DFT results

AlAu₃ (space group P6̄m2)
functional: SCAN
calculated bandgap energy: 0.00 eV

SnSi₆C (space group Pm), -0.75% (100) biaxial strain
functional: r²SCAN+rVV10
calculated bandgap energy: 0.00 eV